Computed values

PBEsol predicts that a 2D sheet of GeS has an EA of 3.31 eV.